Simulation summary

Task: estimate the transition-state theory on r2SCAN+rVV10 result for the reaction Hf(MeCp)2Me(OMe) → Hf(MeCp)2(OMe)* + Me* (Hf(MeCp)2Me(OMe) = methoxo(methyl)bis(methylcyclopentadienyl)hafnium) on clean W(110) (in-plane cell area 1.13 nm², pressure of the gas 10 Pa) (remark: this method missed its lab check on sticking probabilities; a lower path may exist; crowded by its periodic images; the adsorbed molecule has a nearly broken bond; the saddle may be that of another motion).
Answer: log10 of the prefactor of the reaction from the adsorbed state in s⁻¹ (250 °C) 12.5 and log10 of the rate constant of the reaction from the adsorbed state in s⁻¹ (250 °C) 12.3

Task: estimate the transition-state theory on r2SCAN+rVV10 result for the reaction O-H* + Mo(NMe2)4 → O-Mo(NMe2)3* + HNMe2 (Mo(NMe2)4 = tetrakis(dimethylamido)molybdenum) at a full inhibitor layer of acetic acid (bound by AcOH + OH* → C2H3O2* + H2O; 3.4 per nm²) on amorphous SiO2 with 4.1 OH per nm² (1.45 nm² cell, gas at 10 Pa) (remark: not checked against measurements; from a constrained structure, not a true saddle; one patch of a glass that a learned potential made; the slab has a lower form; with estimated vibrations).
Answer: log10 of the prefactor of the reaction from the adsorbed state in s⁻¹ (250 °C) 13.1 and log10 of the rate constant of the reaction from the adsorbed state in s⁻¹ (250 °C) 3.5

Q: What does transition-state theory on r2SCAN+rVV10 give for the reaction Hf(NMe2)4 → Hf(NMe2)3* + NMe2* (Hf(NMe2)4 = tetrakis(dimethylamido)hafnium) at a full inhibitor layer of 1,2,4-triazole (bound by triazole → C2H3N3*; 3.8 per nm²) on bare Ru(0001) (1.57 nm² cell, gas at 10 Pa) (remark: not checked against measurements; an unconfirmed saddle; the inhibitors move aside, over an unknown barrier; with estimated vibrations)?
A: The log10 of the prefactor of the reaction from the adsorbed state in s⁻¹ (250 °C) is 8.6 and the log10 of the rate constant of the reaction from the adsorbed state in s⁻¹ (250 °C) is 0.0.

Task: estimate the transition-state theory on r2SCAN+rVV10 result for the reaction [C4H9S]* + Hf(NMe2)4 → NMe2* + [C4H9S]Hf(NMe2)3* (Hf(NMe2)4 = tetrakis(dimethylamido)hafnium) at a full inhibitor layer of diethyl sulfide (bound by Et2S → C4H9S* + ½ H2; 2.7 per nm²), less one molecule per cell, on clean Cu(111) (in-plane cell area 1.48 nm², pressure of the gas 10 Pa) (remark: not checked against measurements; with estimated vibrations).
Answer: log10 of the prefactor of the reaction from the adsorbed state in s⁻¹ (250 °C) 9.9 and log10 of the rate constant of the reaction from the adsorbed state in s⁻¹ (250 °C) -5.9